Simulation summary

ordered ZnS<sub>0.875</sub>Se<sub>0.125</sub> (P3m1), at 10 GPa; PBEsol; effective mass of electrons: 0.18 m₀
ordered Hf<sub>0.5</sub>Zr<sub>0.5</sub>SiO<sub>4</sub> (I-4m2); PBE; effective mass of electrons: 1.88 m₀
ordered Mg<sub>0.5</sub>Zn<sub>0.5</sub>Se (P-4m2), +1% biaxial strain in the (100) plane, other dimensions held; LAK; calculated E<sub>g</sub> (direct): 2.627 eV
ordered Ga<sub>0.5</sub>Al<sub>0.5</sub>P (P3m1), at 1.5 GPa; PBE; minimum optical phonon frequency ω<sub>min</sub> at the Γ point (imaginary modes negative): 90.74 cm-1
CsO (P-62m); PBEsol; calculated E<sub>g</sub> (direct): 1.990 eV
yttrium titanium germanide (YTiGe) (P4/nmm); LDA; calculated E<sub>g</sub>: 0.0 eV
TiSiC<sub>2</sub> (P3m1), P3m1 order with 12% unlike pairs; rev-vdW-DF2 (remark: doubtful: it includes the strain energy of another functional's geometry); energy measured from that of the P3m1 ordering with an unlike-pair fraction of 25%: -19.95 meV/atom
sodium lanthanum hafnium oxide (NaLaHf<sub>2</sub>O<sub>6</sub>) (P4/mmm); r²SCAN (remark: doubtful: it includes the strain energy of another functional's geometry); E<sub>f</sub>: -3.6 eV atom⁻¹